DFT results

| compound | space group | system | functional | remark | result |
|---|---|---|---|---|---|
| MgZnBr3Cl | P-1 | - | PBE+D3(BJ) | - | formation energy referenced to the C2/m phases of MgZnCl4 and MgZnBr4 9.874 meV/atom |
| (11-20) rhombohedral Na2HCl surface | R-3m | film thickness 7.4 Å | DFT-PBE | - | IP 4.82 eV |
| B2PSb | P3m1 | (11-20) surface, 3.5 Å film | revPBE | - | IP 5.05 eV |
| monoclinic WNbS4 | Cm | - | r2SCAN+rVV10 | doubtful: it includes the strain energy of another functional's geometry | formation energy per atom -1.12 eV atom⁻¹ |